Crystal, Symmetry, Method, Result
Cs2LiVO4, Cmc21, "the study of doping limits (r2SCAN, against HSE06's band edges)", n-type doping limit below the conduction band minimum 0.00 eV
wurtzite-stannite copper cadmium germanium sulfide, -, "the study of doping limits (r2SCAN, against HSE06's band edges)", "n-type doping limit below the conduction band minimum 0.61 eV; p-type pinning energy relative to the VBM 0.17 eV; higher of the two doping limits, each measured into the gap from its band edge 0.61 eV"
TiSn3O8, Immm, "the study of doping limits (r2SCAN, against HSE06's band edges)", n-type doping limit below the conduction band minimum -0.71 eV; p-type pinning energy relative to the VBM 0.91 eV
Cu2HgGeSeS3, Cm, "the study of doping limits (r2SCAN, against HSE06's band edges)", "n-type doping limit below the conduction band minimum 0.14 eV; p-type pinning energy relative to the VBM 0.18 eV; lower of the two doping limits, each measured into the gap from its band edge 0.14 eV"
CaCu2O4, I41/a, "the study of doping limits (r2SCAN, against HSE06's band edges)", n-type doping limit below the conduction band minimum -1.551 eV; p-type pinning energy relative to the VBM 0.58 eV
Y2ZrO5, Cmc21, "the study of doping limits (r2SCAN, against HSE06's band edges)", n-type doping limit below the conduction band minimum 1.13 eV; p-type pinning energy relative to the VBM 2.23 eV
pyrite-type MgSe2, Pa-3, "the study of doping limits (r2SCAN, against HSE06's band edges)", "n-type doping limit below the conduction band minimum 0.82 eV; p-type pinning energy relative to the VBM -0.10 eV; lower of the two doping limits, each measured into the gap from its band edge -0.10 eV"
MgZnGe2P4, I-4, "the study of doping limits (r2SCAN, against HSE06's band edges)", "n-type doping limit below the conduction band minimum 0.34 eV; p-type pinning energy relative to the VBM 0.49 eV; higher of the two doping limits, each measured into the gap from its band edge 0.49 eV"
HgCdTeSe, R3m, "the study of doping limits (r2SCAN, against HSE06's band edges)", n-type doping limit below the conduction band minimum -0.58 eV; p-type pinning energy relative to the VBM -0.40 eV
CuZn2GaTe4, I-42m, "the study of doping limits (r2SCAN, against HSE06's band edges)", "n-type doping limit below the conduction band minimum 0.82 eV; p-type pinning energy relative to the VBM 0.08 eV; higher of the two doping limits, each measured into the gap from its band edge 0.82 eV"
Na2PtSe2, Cmc21, "the study of doping limits (r2SCAN, against HSE06's band edges)", n-type doping limit below the conduction band minimum 0.247 eV; p-type pinning energy relative to the VBM -0.58 eV
Zn3BeS4, R3m, "the study of doping limits (r2SCAN, against HSE06's band edges)", "n-type doping limit below the conduction band minimum 0.94 eV; p-type pinning energy relative to the VBM -0.28 eV; higher of the two doping limits, each measured into the gap from its band edge 0.94 eV"